First-principles data

r²SCAN+rVV10 predicts that K2Tl3I5 [C2/m] has a volume of 46.8 Å³/atom.
r²SCAN+rVV10 predicts that Ag1 Bi1 Te2 [R-3m, no. 166] has a mass that the first step gives off as Te of 11.2 %.